Computed values

r2SCAN run on tetragonal Nb3P in I-4 finished: formation energy = -0.7 eV/atom